Computed values

Calculations on InCd4Ag7Ge4S16 (P1) with r2SCANh yield a theoretical band gap of 1.44 eV.
Calculations on Ca2NBr (R-3m) with the study of doping limits (r2SCAN, against HSE06's band edges) yield a p-type doping limit above the valence-band top of 0.93 eV and a n-type doping limit below the conduction-band bottom of -0.29 eV.
Calculations on ScMn4Al8 (I4/mmm) with r2SCAN yield a net moment of 0.00 μB per atom.
With r2SCAN+rVV10, we obtain for BaKAsO4 (Pnma) a volume of 16.5 Å³ per atom.